formula	symmetry	system	functional	result
spinel Sc<sub>2</sub>MnSe<sub>4</sub> (111)	-	a half layer of Sc termination above Mn, from the bulk band edges	HSE06	IP 5.55 eV
ZnCuRhMg<sub>3</sub>Y<sub>3</sub> (11-20)	#174	Y termination above Mg	r2SCAN	work function 3.13 eV
Bi2Cu2O2TeS	P4mm	(102) surface, ending in Cu over O and S, from the bulk band edges	r2SCAN	conduction band minimum below the vacuum level 4.04 eV
Ti3P-type Nb3Si	P42/n	(110) surface, ending in Nb over Nb, Nb and Si	r2SCAN	vertical relaxation of surface niobium (negative towards the centre of the slab) -0.27 Å